Task: estimate the r²SCAN+rVV10 with HSE06 band edges result for a Be monovacancy (V_Be) in Sn2BeMgAs4 (space group I-4) (in the growth that favours it most).
Answer: energy of formation for net charge +1 with the electron chemical potential at the VBM 1.24 eV, energy of formation for net charge 0 with the electron chemical potential at the VBM 1.62 eV, energy of formation for net charge -1 with the electron chemical potential at the VBM 2.23 eV and energy of formation for net charge -2 with the electron chemical potential at the VBM 2.58 eV

Task: estimate the r²SCAN with HSE06 band edges result for Sn vacancy in Ca2SnO4 (space group Imma) (in the growth that favours it most) (remark: further charges may be stable).
Answer: energy of formation for net charge -4 with the electron chemical potential at the VBM 14.45 eV

Q: What does r²SCAN+rVV10 with HSE06 band edges give for a Sn monovacancy (V_Sn) in SnHgCu2Te4 (space group I-42m) (in the growth that favours it most) (remark: further charges may be stable)?
A: The energy of formation for net charge +2 with the electron chemical potential at the VBM is 1.84 eV, the energy of formation for net charge +1 with the electron chemical potential at the VBM is 2.13 eV, the energy of formation for net charge 0 with the electron chemical potential at the VBM is 2.15 eV, the energy of formation for net charge -1 with the electron chemical potential at the VBM is 2.70 eV, the energy of formation for net charge -2 with the electron chemical potential at the VBM is 2.95 eV and the energy of formation for net charge -3 with the electron chemical potential at the VBM is 3.45 eV.

Q: What does r²SCAN+rVV10 with HSE06 band edges give for a Sb-for-Te substitution (Sb_Te) in NaKTe (space group Pnma) (in the growth that favours it most)?
A: The energy of formation for net charge +3 with the electron chemical potential at the VBM is 0.38 eV, the energy of formation for net charge +2 with the electron chemical potential at the VBM is 0.52 eV, the energy of formation for net charge +1 with the electron chemical potential at the VBM is 0.32 eV, the energy of formation for net charge 0 with the electron chemical potential at the VBM is 0.72 eV and the energy of formation for net charge -1 with the electron chemical potential at the VBM is 2.18 eV.